| Crystal | Space group | Method | Result |
|---|---|---|---|
| Rb2KH3 | Immm | r2SCAN+rVV10 | one-dimensional r.m.s. amplitude of vibration of rubidium atoms at 298 K 0.167 Å; one-dimensional r.m.s. amplitude of vibration of potassium atoms at 298 K 0.168 Å; one-dimensional r.m.s. amplitude of vibration of hydrogen atoms at 298 K 0.209 Å |
| Ba$_{3}$Sn$_{2}$S$_{7}$ | P2$_{1}$/c | r2SCAN+rVV10 | one-dimensional r.m.s. amplitude of vibration of barium atoms at 298 K 0.123 Å; one-dimensional r.m.s. amplitude of vibration of tin atoms at 298 K 0.110 Å; one-dimensional r.m.s. amplitude of vibration of sulfur atoms at 298 K 0.133 Å |
| γ-dipotassium carbonate | - | r²SCAN | one-dimensional r.m.s. amplitude of vibration of potassium atoms at 298 K 0.143 Å; one-dimensional r.m.s. amplitude of vibration of carbon atoms at 298 K 0.114 Å; one-dimensional r.m.s. amplitude of vibration of oxygen atoms at 298 K 0.152 Å |
| Ca2MnRhO6 | P21/m | r2SCAN+U | one-dimensional r.m.s. amplitude of vibration of calcium atoms at 298 K 0.078 Å; one-dimensional r.m.s. amplitude of vibration of manganese atoms at 298 K 0.056 Å; one-dimensional r.m.s. amplitude of vibration of rhodium atoms at 298 K 0.052 Å; one-dimensional r.m.s. amplitude of vibration of oxygen atoms at 298 K 0.079 Å |
| LaY$_{3}$O$_{6}$ | Ia$\bar{3}$ | r²SCAN | one-dimensional r.m.s. amplitude of vibration of lanthanum atoms at 298 K 0.073 Å; one-dimensional r.m.s. amplitude of vibration of yttrium atoms at 298 K 0.065 Å; one-dimensional r.m.s. amplitude of vibration of oxygen atoms at 298 K 0.080 Å |
| YAlWO$_{6}$ | P$\bar{3}$1c | r²SCAN | one-dimensional r.m.s. amplitude of vibration of yttrium atoms at 298 K 0.076 Å; one-dimensional r.m.s. amplitude of vibration of aluminum atoms at 298 K 0.068 Å; one-dimensional r.m.s. amplitude of vibration of tungsten atoms at 298 K 0.061 Å; one-dimensional r.m.s. amplitude of vibration of oxygen atoms at 298 K 0.076 Å |
| paracostibite cobalt antimony sulfide | - | r²SCAN | one-dimensional r.m.s. amplitude of vibration of cobalt atoms at 298 K 0.060 Å; one-dimensional r.m.s. amplitude of vibration of antimony atoms at 298 K 0.062 Å; one-dimensional r.m.s. amplitude of vibration of sulfur atoms at 298 K 0.064 Å |
| indium(III) oxide | Pbcn | r²SCAN | one-dimensional r.m.s. amplitude of vibration of indium atoms at 298 K 0.064 Å; one-dimensional r.m.s. amplitude of vibration of oxygen atoms at 298 K 0.074 Å |
| Ba3Ta2VO9 | P-3m1 | r2SCAN+U | one-dimensional r.m.s. amplitude of vibration of barium atoms at 298 K 0.075 Å; one-dimensional r.m.s. amplitude of vibration of tantalum atoms at 298 K 0.052 Å; one-dimensional r.m.s. amplitude of vibration of vanadium atoms at 298 K 0.057 Å; one-dimensional r.m.s. amplitude of vibration of oxygen atoms at 298 K 0.079 Å |
| clinopyroxene ZnSiO3 | C2/c | r²SCAN | one-dimensional r.m.s. amplitude of vibration of zinc atoms at 298 K 0.090 Å; one-dimensional r.m.s. amplitude of vibration of silicon atoms at 298 K 0.069 Å; one-dimensional r.m.s. amplitude of vibration of oxygen atoms at 298 K 0.089 Å |
| ZrSi2-type hafnium digermanide | - | r²SCAN | one-dimensional r.m.s. amplitude of vibration of hafnium atoms at 298 K 0.064 Å; one-dimensional r.m.s. amplitude of vibration of germanium atoms at 298 K 0.073 Å |
| Cr$_{6}$GaAl | Pm$\bar{3}$ | r²SCAN | one-dimensional r.m.s. amplitude of vibration of chromium atoms at 298 K 0.076 Å; one-dimensional r.m.s. amplitude of vibration of gallium atoms at 298 K 0.075 Å; one-dimensional r.m.s. amplitude of vibration of aluminum atoms at 298 K 0.075 Å |
| Rh$_{2}$Te$_{2}$IBr | Cm | r2SCAN+rVV10 | one-dimensional r.m.s. amplitude of vibration of rhodium atoms at 298 K 0.093 Å; one-dimensional r.m.s. amplitude of vibration of tellurium atoms at 298 K 0.095 Å; one-dimensional r.m.s. amplitude of vibration of iodine atoms at 298 K 0.102 Å; one-dimensional r.m.s. amplitude of vibration of bromine atoms at 298 K 0.109 Å |
| ZrCr$_{2}$ | Cmcm | r²SCAN | one-dimensional r.m.s. amplitude of vibration of zirconium atoms at 298 K 0.080 Å; one-dimensional r.m.s. amplitude of vibration of chromium atoms at 298 K 0.079 Å |
| chalcopyrite magnesium silicon arsenide | - | r²SCAN | one-dimensional r.m.s. amplitude of vibration of magnesium atoms at 298 K 0.115 Å; one-dimensional r.m.s. amplitude of vibration of silicon atoms at 298 K 0.089 Å; one-dimensional r.m.s. amplitude of vibration of arsenic atoms at 298 K 0.094 Å |
| Li4NH | I41/a | r²SCAN | one-dimensional r.m.s. amplitude of vibration of lithium atoms at 298 K 0.133 Å; one-dimensional r.m.s. amplitude of vibration of nitrogen atoms at 298 K 0.099 Å; one-dimensional r.m.s. amplitude of vibration of hydrogen atoms at 298 K 0.175 Å |
| K2WBr6 | No. 87 | r2SCAN+U+rVV10 | one-dimensional r.m.s. amplitude of vibration of potassium atoms at 298 K 0.202 Å; one-dimensional r.m.s. amplitude of vibration of tungsten atoms at 298 K 0.130 Å; one-dimensional r.m.s. amplitude of vibration of bromine atoms at 298 K 0.165 Å |
| SmSF | P4/nmm | r²SCAN | one-dimensional r.m.s. amplitude of vibration of samarium atoms at 298 K 0.069 Å; one-dimensional r.m.s. amplitude of vibration of sulfur atoms at 298 K 0.075 Å; one-dimensional r.m.s. amplitude of vibration of fluorine atoms at 298 K 0.088 Å |
| SrCuSbOSe$_{2}$ | P2$_{1}$/m | r²SCAN | one-dimensional r.m.s. amplitude of vibration of strontium atoms at 298 K 0.102 Å; one-dimensional r.m.s. amplitude of vibration of copper atoms at 298 K 0.136 Å; one-dimensional r.m.s. amplitude of vibration of antimony atoms at 298 K 0.113 Å; one-dimensional r.m.s. amplitude of vibration of oxygen atoms at 298 K 0.100 Å; one-dimensional r.m.s. amplitude of vibration of selenium atoms at 298 K 0.103 Å |
| BaAg$_{6}$O$_{4}$ | Pnna | r²SCAN | one-dimensional r.m.s. amplitude of vibration of silver atoms at 298 K 0.151 Å; one-dimensional r.m.s. amplitude of vibration of barium atoms at 298 K 0.119 Å; one-dimensional r.m.s. amplitude of vibration of oxygen atoms at 298 K 0.144 Å |
| ZrSeS2 | P21/m | r2SCAN+rVV10 | one-dimensional r.m.s. amplitude of vibration of zirconium atoms at 298 K 0.081 Å; one-dimensional r.m.s. amplitude of vibration of selenium atoms at 298 K 0.083 Å; one-dimensional r.m.s. amplitude of vibration of sulfur atoms at 298 K 0.105 Å |
| BaFe$_{3}$(PO$_{4}$)$_{3}$ | Imma | r2SCAN+U | one-dimensional r.m.s. amplitude of vibration of barium atoms at 298 K 0.090 Å; one-dimensional r.m.s. amplitude of vibration of iron atoms at 298 K 0.076 Å; one-dimensional r.m.s. amplitude of vibration of phosphorus atoms at 298 K 0.065 Å; one-dimensional r.m.s. amplitude of vibration of oxygen atoms at 298 K 0.085 Å |
| CoTe$_{6}$O$_{13}$ | P$\bar{1}$ | r2SCAN+U | one-dimensional r.m.s. amplitude of vibration of cobalt atoms at 298 K 0.087 Å; one-dimensional r.m.s. amplitude of vibration of tellurium atoms at 298 K 0.090 Å; one-dimensional r.m.s. amplitude of vibration of oxygen atoms at 298 K 0.107 Å |
| ε-Fe2N | P-31m | r²SCAN | one-dimensional r.m.s. amplitude of vibration of iron atoms at 298 K 0.073 Å; one-dimensional r.m.s. amplitude of vibration of nitrogen atoms at 298 K 0.072 Å |
| Zn$_{3}$InGaO$_{6}$ | R3m | r²SCAN | one-dimensional r.m.s. amplitude of vibration of zinc atoms at 298 K 0.081 Å; one-dimensional r.m.s. amplitude of vibration of indium atoms at 298 K 0.068 Å; one-dimensional r.m.s. amplitude of vibration of gallium atoms at 298 K 0.066 Å; one-dimensional r.m.s. amplitude of vibration of oxygen atoms at 298 K 0.077 Å |
| GeSi$_{3}$O$_{8}$ | P3$_{2}$21 | r²SCAN | one-dimensional r.m.s. amplitude of vibration of germanium atoms at 298 K 0.076 Å; one-dimensional r.m.s. amplitude of vibration of silicon atoms at 298 K 0.076 Å; one-dimensional r.m.s. amplitude of vibration of oxygen atoms at 298 K 0.105 Å |
| anticotunnite lithium oxide | - | r²SCAN | one-dimensional r.m.s. amplitude of vibration of lithium atoms at 298 K 0.112 Å; one-dimensional r.m.s. amplitude of vibration of oxygen atoms at 298 K 0.083 Å |
| Mg30NiVO32 | P4/mmm | r2SCAN+U | one-dimensional r.m.s. amplitude of vibration of magnesium atoms at 298 K 0.063 Å; one-dimensional r.m.s. amplitude of vibration of nickel atoms at 298 K 0.058 Å; one-dimensional r.m.s. amplitude of vibration of vanadium atoms at 298 K 0.053 Å; one-dimensional r.m.s. amplitude of vibration of oxygen atoms at 298 K 0.063 Å |
| SrSc$_{2}$F$_{8}$ | C2/m | r²SCAN | one-dimensional r.m.s. amplitude of vibration of strontium atoms at 298 K 0.092 Å; one-dimensional r.m.s. amplitude of vibration of scandium atoms at 298 K 0.072 Å; one-dimensional r.m.s. amplitude of vibration of fluorine atoms at 298 K 0.098 Å |
| Zr$_{4}$CuP | P4/mcc | r²SCAN | one-dimensional r.m.s. amplitude of vibration of zirconium atoms at 298 K 0.074 Å; one-dimensional r.m.s. amplitude of vibration of copper atoms at 298 K 0.083 Å; one-dimensional r.m.s. amplitude of vibration of phosphorus atoms at 298 K 0.082 Å |
| YSc3S6 | P21/m | r²SCAN | one-dimensional r.m.s. amplitude of vibration of yttrium atoms at 298 K 0.080 Å; one-dimensional r.m.s. amplitude of vibration of scandium atoms at 298 K 0.087 Å; one-dimensional r.m.s. amplitude of vibration of sulfur atoms at 298 K 0.083 Å |
| Zr5Pb3Si | P63/mcm | r²SCAN | one-dimensional r.m.s. amplitude of vibration of zirconium atoms at 298 K 0.076 Å; one-dimensional r.m.s. amplitude of vibration of lead atoms at 298 K 0.074 Å; one-dimensional r.m.s. amplitude of vibration of silicon atoms at 298 K 0.085 Å |